pristine Ru(0001), surface Ru atom (bonded to 9 Ru, and to Cl of the adsorbate; level with the adsorbate-free surface's top heavy atom; one of 6 alike) beside the adsorbed product of the step MoO2Cl* → MoO2* + Cl* (earlier: MoO2Cl2 dissociates at its bond to Cl), adsorbed at an areal density of 0.99/nm² by r2SCAN+rVV10 (remark: the product may have lower forms) -> shortest bond length Ru-Ru 2.59 Å, longest bond length Ru-Ru 2.72 Å, bond length Ru-Cl (to the adsorbate) 2.46 Å